DFT results

Calculations on a substitutional Ge impurity at the Al site (site 1 of 2) in MgZr12Al3 (P4/mmm) (1/6 substitution) with HSE06 (remark: doubtful: it includes the strain energy of another functional's geometry) yield an energy of substitution of -0.29 eV. Calculations on a neutral Al vacancy (site 2 of 5) in Ga3Al5As7Sb (Cm) (32-atom simulation cell) with HSE06 yield a calculated largest gap near EF of 0.786 eV and a calculated occupied-unoccupied gap of 0.000 eV. With MS0, we obtain for a substitutional Ni impurity at the Al site (site 2 of 3) in SrGa2Al6 (P4/mmm) (1/24 substitution) (remark: doubtful) an average DOS within approximately ±0.4 eV of the Fermi level of 0.389 states/eV per atom. With r2SCAN, we obtain for CaSn2 (11-20) (R-3m) (thickness t = 8.8 Å) a surface energy per unit area of 0.81 J/m^2. Calculations on neutral C in an interstitial position in MnFe2Co2Ni7 (P-4m2) (48-atom simulation cell) with PBEsol yield a largest atomic shift in the host crystal of 0.104 angstrom. Calculations on a substitutional Fe impurity at the Cr site (site 2 of 5) in Nb3Cr5N4 (P4mm) (1/20 substitution) with PBEsol (remark: doubtful) yield an energy of substitution of 0.47 eV. Calculations on a substitutional Ge impurity at the In site (11-fold site) in PdIn2 (C2/m) (1/24 substitution) with optB88-vdW yield an average DOS within approximately ±0.4 eV of the Fermi level of 0.382 states/eV per atom. With WC, we obtain for CsCuS (Cmcm) a calculated Eg of 1.65 eV. Calculations on a substitutional Ga impurity at the Hg site in HgGeTe (P3m1) (dopant: Ga, 11.1%) with HSE06 yield an average DOS within approximately ±0.4 eV of the Fermi level of 0.225 states/eV per atom. Calculations on a substitutional In impurity at the Hg site in AgCuHgSiSe4 (I-4) (1/4 substitution) with r2SCAN yield an a of 5.938 angstrom, a unit-cell parameter c of 11.01 angstrom, an average nearest-neighbor distance at the 4-coordinate dopant site of 2.755 angstrom and a volume change per atom of 0.733 %. With LDA, we obtain for CrIr2Rh (Ama2) (remark: doubtful: it includes the strain energy of another functional's geometry) a formation energy of -0.16 eV per atom. Calculations on Cu2ZnGeTe4 (I-42m) with HSE06 yield a calculated occupied-unoccupied gap of 0.398 eV. With HSE06, we obtain for Rh4Cu (10-11) (R-3m) (thickness t = 9.2 Å) a WF of 4.77 eV. With PBEsol, we obtain for IrNi5 (0 1 0) (Amm2) (thickness t = 6.4 Å) a WF of 4.77 eV. With PBEsol, we obtain for a neutral Ca vacancy (12-fold site) in Ca6ZnAl (C2/m) (32-atom simulation cell) an average DOS within approximately ±0.4 eV of the Fermi level of 0.901 states/eV per atom. With PBEsol, we obtain for neutral antisite P on the Mn sublattice (site 2 of 2) in Mn2PAs (Pmn21) (32-atom simulation cell) an average DOS within approximately ±0.4 eV of the Fermi level of 0.641 states/eV per atom, a spin polarisation of the electronic states near the Fermi level of -30.27 %, a net spin magnetic moment per cell of 17.83 μ_B and a maximum atom-resolved spin moment of 1.971 μ_B. Calculations on a neutral Zr vacancy (site 1 of 3) in Zr5Ag (P4/mmm) (24-atom cell, Ag-rich growth conditions) with PET-MAD-S 1.6 (machine-learned potential) yield a formation energy E_f of 1.79 eV. Calculations on MoCo3Si5 (11-20) (P3m1) (thickness t = 5.7 Å) with r²SCAN+rVV10 yield an average DOS within approximately ±0.2 eV of the Fermi level of 0.524 states/eV per atom. Calculations on a two-dimensional crystal of Ti3Se2 (I4/mmm) (1 ML) with mBEEF (remark: doubtful: it includes the strain energy of another functional's geometry) yield a formation energy of -0.95 eV per atom. With BEEF-vdW, we obtain for Y2Rh3Ge (R-3m) an average DOS within approximately ±0.4 eV of the Fermi level of 0.533 states/eV per atom. Calculations on inverse Heusler Fe2CoGe with SOGGA yield an average DOS within approximately ±0.4 eV of the Fermi level of 0.665 states/eV per atom, a spin polarisation of the electronic states near the Fermi level of -4.60 % and a maximum atom-resolved spin moment of 2.661 μ_B. Calculations on a substitutional Ga impurity at the Cu site (site 1 of 2) in CuPtF6 (P-1) (1/6 substitution) with HSE06 (remark: doubtful: the k-mesh, or the interpolation on it, may be too coarse) yield a calculated occupied-unoccupied gap of 0.172 eV. Calculations on Li8O2BrCl3 (Amm2) with PBEsol yield a mixing energy relative to Li4OBr2 and Li4OCl2 in the I4/mmm structure of 3.998 meV/atom. With r²SCAN+D3(BJ)-ATM+SOC, we obtain for a neutral Si self-interstitial in ZrPtSi2 (P21/m) (32-atom simulation cell) an average DOS within approximately ±0.4 eV of the Fermi level of 0.298 states/eV per atom.